| compound | symmetry | system | theory | result |
|---|---|---|---|---|
| Mo2SSe3 | - | sheet, +1.5% biaxial strain in its plane | r2SCAN meta-GGA | mean distance to the nearest neighbour 2.479 Å; height between the outermost atoms 3.333 Å; shortest distance from Mo to its first shell of neighbours 2.415 Å; longest distance from Mo to its first shell of neighbours 2.554 Å |
| Ru3FeLa4Si4 | I-42m | on the lattice of La4Mn3FeSi4 | DFT (PBEsol) | mean distance to the nearest neighbour 2.572 Å; mean distance from the Ru site to its 4 nearest neighbours 2.377 Å |
| strontium monosilicide | Cmcm | on the lattice of CaSi | DFT (PBEsol) | mean distance to the nearest neighbour 2.727 Å; mean distance from the Sr site to its 15 nearest neighbours 3.440 Å |
| Hf2GeTiO8 | Pmm2 | on the lattice of Hf2ZrTiO8 | DFT (PBEsol) | mean distance to the nearest neighbour 1.985 Å; mean distance from the Ge site to its 4 nearest neighbours 1.962 Å |
| BiInPI | - | ultrathin sheet | DFT (PBEsol) | mean distance to the nearest neighbour 2.859 Å; height between the outermost atoms 5.029 Å; lattice constant a 4.080 Å; mean distance from the I site to its 3 nearest neighbours 3.055 Å |
| Pt3Mg2O8 | R-3m | +3% biaxial strain in the (10-10) plane, other dimensions held | DFT (PBEsol) | mean distance to the nearest neighbour 2.055 Å; shortest distance from O to its first shell of neighbours 2.007 Å; longest distance from O to its first shell of neighbours 2.263 Å |
| VTi2C2N | P-3m1 | on the lattice of HfTi2C2N | DFT (PBEsol) | mean distance to the nearest neighbour 2.177 Å; mean distance from the V site to its 6 nearest neighbours 2.168 Å |
| CoPtB2 | Pmn21 | on the lattice of FeCoB2 | DFT (PBE) | mean distance to the nearest neighbour 1.919 Å; mean distance from the Pt site to its 7 nearest neighbours 2.246 Å |